FeSi<sub>2</sub> (iron disilicide) in Cmce, -3% equibiaxial strain in (100) by PET-MAD-S 1.6 (machine-learned potential) => energy relative to the unstrained cell 32.36 meV/atom, mean in-plane stress, positive in tension -15.95 GPa
ordered Rb<sub>1.5</sub>K<sub>0.5</sub>CaPb in Pm, +0.5% equibiaxial strain in (100) by r2SCAN => energy relative to the unstrained cell 0.086 meV/atom, mean in-plane stress, positive in tension 0.072 GPa